Computed values

compound & symmetry & method & remark & volume [A^3/atom] \\
\hline
Al3PtTi2 & P6_3/mmc & BLYP & doubtful & 16.3 \\